Computed values

When Ba₂Mg(CO₃)₃ in P31c is calculated with r2SCAN, the calculated density is 3.96 g/cm3, the energy relative to competing phases is 20 meV per atom and the cohesion energy is 5.96 eV per atom.

When Te₂Se in P6₃mc is calculated with HSE06 with spin-orbit coupling, the theoretical energy gap is 0.00 eV.

When YTi₂O₅ in Pmn2₁ is calculated with r2SCAN+U, the volume is 12.8 Å³ per atom.

When ScTi₂N₃ in Immm is calculated with r2SCAN+DMFT at 600 K with a fixed double counting, paramagnetic, the band gap of the paramagnetic state from DMFT is 0.0 eV, the DMFT mass renormalization is 1.17, the Sommerfeld coefficient γ per formula unit from DMFT is 5.7 mJ/(mol K²), the largest unscreened (instantaneous) local moment along one axis within DMFT is 1.42 μB and the largest dynamically screened local magnetic moment along a single axis in the paramagnetic phase (DMFT) is 0.10 μB.

We ran the RPA on the bulk modulus (on r2SCAN's orbitals) on pseudobrookite-type Sc₂TiO₅ and found that its bulk modulus in the random-phase approximation is 177 GPa.

When a (10-10) slab of Zr₅CuBi₃ in P6₃/mcm is calculated with r2SCAN, the E_vac − EF is 4.01 eV.

We ran GW (G0W0@r2SCAN) on Al₂GeTe in I-42d and found that its theoretical energy gap is 1.88 eV.

When HoMnSn₂ in Pbam is calculated with r2SCAN (remark: 4f moments left out; the magnetic order is undecided), the maximum local magnetic moment is 3.91 μB, the magnetic polarization J is 0.47 T, the magnitude of the spin polarisation of the Fermi-level density of states is 14 % and the magnetic energy difference ΔE = E_other − EFM (lowest-energy other order) is 3 meV per magnetic atom.

We ran r2SCAN on a (101) slab of ReCoBe in Imma and found that its γ_surf is 3.18 J/m^2.

When RbMnF₄ in P2₁/c is calculated with the RPA on the spins' coupling (on r2SCAN+U's orbitals), the E_AFM − EFM (RPA) is 0.0 meV per magnetic atom.

When Ce₄Mn₄O₁₁ in Pm is calculated with r2SCAN+U, the volume is 13.1 Å³ per atom.

We ran r2SCAN on MoPd₈ in I4/mmm and found that its calculated density is 11.76 g/cm3, its energy relative to competing phases is -43 meV per atom, its cohesion energy is 4.36 eV per atom and its D(EF) is 0.80 per eV per atom.

We ran r2SCAN on a (110) slab of Nb₃Zn₃N in Fd-3m and found that its γ_surf is 2.28 J/m^2.

When CeB2C in R-3m (no spin) is calculated with r2SCAN, the B0 is 166 GPa.

When Fe₃Co₇ in P4/mmm is calculated with r2SCAN, the volume is 11.2 Å³ per atom.

We ran r2SCAN+U on K2FeO4 in Pnma (remark: the magnetic order is undecided) and found that its net magnetization is 0.00 μ_B/atom.

When MnCoB in Fmmm is calculated with r2SCAN+DMFT at 600 K with a fixed double counting, paramagnetic, the band gap of the paramagnetic state from DMFT is 0.0 eV, the largest unscreened (instantaneous) local moment along one axis within DMFT is 2.14 μB and the largest dynamically screened local magnetic moment along a single axis in the paramagnetic phase (DMFT) is 0.93 μB.

We ran r2SCAN on Sr2Al3Si in Pmm2 and found that its B0 is 49 GPa.

When Y₃ZnIn₂ in P-3m1 is calculated with the RPA on a reaction (on r2SCAN's orbitals), the RPA energy released on H₂ uptake is 2.17 eV per molecule.

We ran r2SCAN on KLiBeF₄ in P6₃ and found that its volume is 13.4 Å³ per atom.

We ran r2SCAN+U on Dy₃CoO₆ in Cmc2₁ and found that its volume is 13.2 Å³ per atom.

We ran r2SCAN+rVV10 on zinc-blende ZnS in F-43m and found that its elastic shear modulus is 35.4 GPa and its Young's modulus E is 92.7 GPa. In the lab, ZnS (F-43m) shows a shear modulus of 33 GPa (cubic, 293 K, polycrystal average from single-crystal data) and a Young's modulus of 74 GPa (polycrystal, CVD, treated at high temperature and pressure).

We ran r2SCAN on HfCoGe in Pnma and found that its volume is 15.1 Å³ per atom.

When lithium calcium phosphate in P6₁ is calculated with r2SCAN, the calculated density is 2.93 g/cm3, the energy relative to competing phases is 14 meV per atom and the cohesion energy is 5.54 eV per atom.